First-principles data

compound  space group  case  theory  remark  result
SnSSe  -  sheet, two layers, turned 180°, Se over Sn  PBE+D3(BJ)  doubtful  ionization potential 6.34 eV
Cs2Ca2Br3Cl3  P-3m1  2 + 2 superlattice  PBE  -  hole mass (harmonic mean over directions) 1.386 m_e
WMoTi₂Se₂S₂  P3m1, no. 156  1 + 1 superlattice  PET-OMAD-S (machine-learned potential)  -  bulk modulus 166 GPa
Pt₂Ti₂GeSi  P-4m2, no. 115  -  PET-MAD-S 1.6+D3(BJ) (machine-learned potential)  -  formation energy -1.00 eV/atom